Computed values

1. Cu4AlInS6 [Cm], -1% uniaxial strain along [001]: CHGNet 0.3.0 (machine-learned potential) E_strain 0.291 meV atom⁻¹, uniaxial stress σ (positive in tension) -0.442 GPa
2. Ga3PdSr2 [No. 194]: PBEsol average DOS within approximately ±0.4 eV of the Fermi level 0.448 states/eV per atom, total-energy difference E − E_P-6m2 -2.25 meV atom⁻¹
3. Cu3V [No. 59]: rev-vdW-DF2 average DOS within approximately ±0.2 eV of the Fermi level 0.563 states/eV per atom
4. CuH [P63mc], +1.2% biaxial strain in the (0001) plane: PBEsol harmonic mean of the directional hole effective masses 0.447 m_0, E_strain 0.882 meV atom⁻¹, mean in-plane stress (negative in compression) 1.700 GPa
5. Rh2Ta [No. 63]: r2SCAN formation enthalpy -0.57 eV per atom
6. OsMoTa2 [No. 225], on the lattice of Ta2MoFe: PBEsol second-order elastic constant C44 148.9 GPa, polycrystalline Poisson's ratio ν (Hill average) 0.299, polycrystalline longitudinal elastic wave velocity v_l 5.756 km s⁻¹, polycrystalline shear wave velocity 3.085 km s⁻¹, Debye temperature from elastic constants 415.4 K
7. WBi2O6 [No. 12], -3% uniaxial strain along [010]: r2SCAN (remark: doubtful) E_strain 12.25 meV atom⁻¹
8. Ti2Zr3Si3 [No. 63], +1% biaxial strain in the (100) plane, other dimensions held: r2SCAN mean nearest-neighbour distance 2.618 Å, shortest Zr–neighbor distance in the first coordination shell 2.806 Å, d_max from Zr to its first coordination shell 3.106 Å
9. C18H24N2O4 [P-1], at 1 GPa: rVV10 (remark: doubtful: the cell isn't fully relaxed) m_e* 1.05 m_0
10. In2CuAgS4 [No. 1]: MACE-MPA-0 (machine-learned potential) bulk modulus K 54 GPa
11. TaTiVO6 [No. 102]: PBEsol mean atomic volume 10.7 Å3/atom
12. InGaAl2N4 [P3m1]: RPA@r²SCAN (remark: doubtful: it includes the strain energy of another functional's geometry) formation enthalpy -0.89 eV per atom
13. Sn2CuNi8Au [No. 156]: PBEsol average DOS within approximately ±0.4 eV of the Fermi level 1.107 states/eV per atom
14. SnZrPb2O6 [No. 123]: LAK calculated smallest direct gap 3.115 eV
15. ScCd2LiTe4 [No. 121]: HSE06 m_e* 0.44 m_0
16. Ga2Si2Se7 [No. 12]: GW (G0W0 from HSE06) calculated smallest direct gap 1.329 eV
17. Ag3Zn2F7 [I4/mmm], at 4 GPa: PBEsol harmonic mean of the directional hole effective masses 3.334 m_0
18. Ga4Ta2Sc [No. 139]: r2SCAN unit-cell parameter a 6.599 Å, c-axis length 5.497 Å, crystal density 9.513 g/cm³, mean nearest-neighbour distance 2.684 Å, shortest Ga–neighbor distance in the first coordination shell 2.619 Å, d_max from Ga to its first coordination shell 2.912 Å
19. Co7Fe [No. 47]: PBEsol+DMFT calculated band gap 0.00 eV
20. Hg3BeS2Se2 [Cmm2]: r2SCAN (remark: doubtful: two programs disagree under PBEsol) optical constant k at λ = 589 nm 0.511
21. Bi4Sb2S9 [Cm]: HSE06+D3(BJ) calculated band gap 1.08 eV
22. perovskite SnSrO3 [No. 62], +3.6% shear strain between [001] and [010]: LDA harmonic mean of the directional hole effective masses 1.899 m_0
23. Lu8O8H7F [No. 160], at 10 GPa: DD-r²SCANH calculated band gap 5.17 eV
24. Hf5ZrGa2O2 [Amm2]: TM calculated band gap 0.00 eV